Simulation summary

According to PBEsol on HSE06 geometries, the v<sub>Zn</sub>–v<sub>O</sub> complex in IGZO [P2/m] (Ga and Zn ordered in rows, charge +1, spin 1/2, on the O site with 2 Ga and 2 Zn at a mean 1.99 Å, about C1 symmetry, nucleus: Zn with 4 O at 1.96 to 2.03 Å, 4.41 Å from the atom with the most spin) has a quadrupole coupling eQVzz/h of ⁶⁷Zn of 7.97 MHz and a net spin on the atom (in its Voronoi cell) of 0.009 electrons.